Computed values

r2SCAN+rVV10 run on hexagonal BiKCs2 (space group P63/mmc) finished: in-plane (ab) hole effective mass = 1.8 m0, hole effective mass along the c axis = 1.9 m0
r2SCAN+U+rVV10 run on CsTlFe2I8 (space group P-3) finished: in-plane (ab) hole effective mass = 4.3 m0, hole effective mass along the c axis = 2.5 m0